Computed values

crystal & space group & system & functional & result \\
\hline
NaMgH3 (sodium magnesium hydride) & R-3c, rhombohedral & - & r²SCAN & mass density 1.53 g cm⁻³; energy above the convex hull of competing phases -14 meV per atom; atomization energy per atom 2.26 eV per atom \\
(001) Li2Sr2Ta3O10 surface & I4/mmm, tetragonal & a different cut & r²SCAN & surface energy γ 1.35 J/m² \\